Relaxed structures from a DFT study of these cases:
- bis(N,N'-diisopropylacetamidinato)manganese adsorbed on bare TiN(100)
- the reaction Mn(iPr-amd)2 → Mn(iPr-amd)* + iPr-amd* (Mn(iPr-amd)2 = bis(N,N'-diisopropylacetamidinato)manganese) on bare TiN(100)

They can include metastable forms and reference structures, such as a clean host or a free molecule. Learned potentials proposed many of the starting structures, and made any amorphous part.

A slab (C16H34MnN84Ti80, net moment 4.2 μB), relaxed in r2SCAN+rVV10 with the first 80 atoms held:
215
Lattice="13.3585 0 0 0 13.3585 0 0 0 30" pbc="T T F"
N 0 0 6
N 6.679 0 6
Ti 4.676 0.668 6
Ti 11.355 0.668 6
N 2.672 1.336 6
N 9.351 1.336 6
Ti 0.668 2.004 6
Ti 7.347 2.004 6
N 5.343 2.672 6
N 12.023 2.672 6
Ti 3.34 3.34 6
Ti 10.019 3.34 6
N 1.336 4.008 6
N 8.015 4.008 6
Ti 6.011 4.676 6
Ti 12.691 4.676 6
N 4.008 5.343 6
N 10.687 5.343 6
Ti 2.004 6.011 6
Ti 8.683 6.011 6
N 0 6.679 6
N 6.679 6.679 6
Ti 4.676 7.347 6
Ti 11.355 7.347 6
N 2.672 8.015 6
N 9.351 8.015 6
Ti 0.668 8.683 6
Ti 7.347 8.683 6
N 5.343 9.351 6
N 12.023 9.351 6
Ti 3.34 10.019 6
Ti 10.019 10.019 6
N 1.336 10.687 6
N 8.015 10.687 6
Ti 6.011 11.355 6
Ti 12.691 11.355 6
N 4.008 12.023 6
N 10.687 12.023 6
Ti 2.004 12.691 6
Ti 8.683 12.691 6
Ti 0 0 8.112
Ti 6.679 0 8.112
N 4.676 0.668 8.112
N 11.355 0.668 8.112
Ti 2.672 1.336 8.112
Ti 9.351 1.336 8.112
N 0.668 2.004 8.112
N 7.347 2.004 8.112
Ti 5.343 2.672 8.112
Ti 12.023 2.672 8.112
N 3.34 3.34 8.112
N 10.019 3.34 8.112
Ti 1.336 4.008 8.112
Ti 8.015 4.008 8.112
N 6.011 4.676 8.112
N 12.691 4.676 8.112
Ti 4.008 5.343 8.112
Ti 10.687 5.343 8.112
N 2.004 6.011 8.112
N 8.683 6.011 8.112
Ti 0 6.679 8.112
Ti 6.679 6.679 8.112
N 4.676 7.347 8.112
N 11.355 7.347 8.112
Ti 2.672 8.015 8.112
Ti 9.351 8.015 8.112
N 0.668 8.683 8.112
N 7.347 8.683 8.112
Ti 5.343 9.351 8.112
Ti 12.023 9.351 8.112
N 3.34 10.019 8.112
N 10.019 10.019 8.112
Ti 1.336 10.687 8.112
Ti 8.015 10.687 8.112
N 6.011 11.355 8.112
N 12.691 11.355 8.112
Ti 4.008 12.023 8.112
Ti 10.687 12.023 8.112
N 2.004 12.691 8.112
N 8.683 12.691 8.112
N 6.68 0.003 10.233
Ti 4.686 0.674 10.232
Ti 11.358 0.664 10.222
N 2.672 1.332 10.23
N 9.346 1.341 10.237
Ti 0.665 2 10.217
N 12.017 2.672 10.233
Ti 3.356 3.336 10.226
Ti 10 3.346 10.228
N 1.337 4.005 10.229
Ti 12.689 4.674 10.216
N 4.011 5.34 10.247
N 10.684 5.348 10.229
Ti 2.003 6.014 10.221
Ti 8.661 6.003 10.223
N 0 6.68 10.235
Ti 4.693 7.336 10.244
Ti 11.36 7.351 10.218
N 2.675 8.012 10.234
N 9.352 8.017 10.235
Ti 0.665 8.688 10.225
Ti 7.338 8.672 10.232
N 5.344 9.348 10.234
N 12.023 9.353 10.237
Ti 3.345 10.009 10.229
Ti 10.025 10.029 10.219
N 1.339 10.685 10.238
N 8.016 10.686 10.236
Ti 6.011 11.353 10.233
Ti 12.691 11.354 10.222
N 4.008 12.02 10.239
N 10.685 12.027 10.237
Ti 2.001 12.685 10.225
Ti 8.676 12.699 10.225
N 0 13.357 10.236
Ti 7.331 2.027 10.251
N 5.342 2.674 10.261
N 8.011 4.01 10.264
Ti 6.019 4.673 10.316
N 6.679 6.675 10.262
Ti 13.355 -0.001 12.232
Ti 2.646 1.328 12.221
Ti 9.358 1.334 12.224
Ti 12.02 2.672 12.224
Ti 1.317 3.999 12.216
Ti 10.704 5.357 12.213
Ti -0.001 6.678 12.23
Ti 2.662 8.021 12.228
Ti 9.37 8.025 12.219
Ti 5.342 9.351 12.246
Ti 12.025 9.351 12.234
Ti 1.339 10.687 12.235
Ti 8.023 10.686 12.225
Ti 4.006 12.02 12.231
Ti 10.686 12.025 12.233
Ti 6.688 13.342 12.247
Ti 5.305 2.609 12.334
N 3.31 3.329 12.347
Ti 3.954 5.344 12.255
N 8.713 6.034 12.324
Ti 6.713 6.717 12.34
N 4.663 0.648 12.366
N 11.354 0.669 12.393
N 0.659 2.001 12.385
N 7.358 2.009 12.366
N 10.029 3.341 12.365
Ti 8.057 4.033 12.351
N 5.991 4.674 12.445
N 12.688 4.675 12.394
N 1.991 6.007 12.376
N 4.665 7.347 12.373
N 11.36 7.352 12.394
N 0.667 8.684 12.393
N 7.369 8.693 12.367
N 3.336 10.016 12.395
N 10.026 10.025 12.391
N 6.014 11.351 12.396
N 12.691 11.355 12.389
N 1.998 12.685 12.397
N 8.69 12.692 12.388
H 6.977 1.032 14.24
Mn 5.911 4.621 14.502
H 3.402 6.91 14.509
H 6.253 9.438 14.453
H 10.794 3.827 14.682
N 8.088 4.471 14.745
H 5.05 8.136 14.678
N 7.115 6.545 14.842
H 4.424 0.491 14.899
H 2.658 1.394 14.93
N 5.04 2.514 14.934
H 8.562 2.503 14.876
H 1.77 2.927 14.934
H 6.469 12.811 14.948
C 6.535 0.534 15.107
H 1.885 4.951 15.089
C 3.882 3.139 15.245
C 8.151 5.75 15.158
C 5.848 8.701 15.153
N 3.933 4.464 15.298
H 10.244 6.043 15.271
C 5.16 1.12 15.419
C 2.59 2.379 15.4
C 8.799 3.391 15.471
C 2.996 6.716 15.504
C 10.33 3.432 15.586
H 2.065 7.277 15.617
H 7.885 8.36 15.632
H 10.692 2.407 15.713
C 2.754 5.231 15.708
C 6.958 7.775 15.656
H 7.24 0.697 15.926
C 9.367 6.261 15.885
H 5.418 9.262 15.985
H 9.336 7.332 16.058
H 3.714 7.091 16.236
H 2.307 2.208 16.438
H 10.677 4.007 16.445
H 7.087 3.083 16.756
C 8.169 3.189 16.849
H 9.516 5.765 16.843
C 4.931 0.985 16.928
H 5.735 6.8 17.145
C 6.662 7.378 17.106
H 3.925 1.256 17.241
C 2.41 5.006 17.182
H 5.102 13.307 17.23
H 8.569 2.292 17.329
H 2.134 3.978 17.406
H 5.637 1.614 17.474
H 8.376 4.037 17.507
H 1.575 5.648 17.473
H 7.454 6.759 17.53
H 6.546 8.262 17.737
H 3.273 5.268 17.799
